We ran PBEsol on Nb2BP (P63/mmc, #194) and found that its near-Fermi-level density of states (DOS, window half-width ≈ 0.2 eV) is 0.298 states/eV per atom.

When K2Pb2Si2O7(10-10) (P-3, #147) (slab thickness = 9.9 Å) is calculated with PBEsol, the calculated electronic band gap is 3.16 eV.

When Si replacing Al (SiAl) (5-fold site) in LaAgAl3 (I4mm, #107) (sublattice concentration 1/27) is calculated with r2SCAN, the a-axis length is 4.355 angstrom, the c is 11.06 angstrom, the average distance from the impurity site to the 5 nearest atoms is 2.619 angstrom and the relative change in volume per atom is -0.522 %.

We ran HSE06@PBE on a freestanding sheet of Hf2ZrS6 (C2/m, #12) (2-layer) and found that its calculated electronic band gap is 2.01 eV.